Computed values

According to DFT-r2SCAN, an O atom (bonded to 1 Ga and 3 Zn; 3.85 Å from the defect) at an O vacancy holding two H (charge +2; as one H on metal and a hydroxyl; the missing O was bonded to 2 In and 1 Ga; nearest metals Ga at 1.7 Å, In at 2.0 Å, In at 2.4 Å, Ga at 3.3 Å and Zn at 3.8 Å) in low-density amorphous InGaZnO$_{4}$ (4.75 g/cm³) (remark: not checked against measurements; a learned potential made the glass; without the cell's charged background, about 0.2 eV higher per unit of positive charge; with the core hole its sign may differ) has an initial-state ΔBE(O 1s) vs. the O mean in the defect-free film of 0.37 eV and a defect-induced initial-state shift in the O 1s binding energy of the same atom of 0.22 eV.